Simulation summary

When Dy1 Mn1 Si1 in Pnma is calculated with r²SCAN (remark: 4f moments left out), the magnetic moment is 0.00 μB/atom.